Calculated properties

PBEsol run on HfZr2TiO8 [I-42m], -1% biaxial strain in the (001) plane (remark: without LO-TO splitting) finished: highest-frequency Γ mode without LO–TO splitting = 747 1/cm
r2SCAN run on KSrRhF₆ [#149], +0.5% equibiaxial strain in (11-20) (remark: without LO-TO splitting) finished: highest-frequency Γ mode without LO–TO splitting = 527 1/cm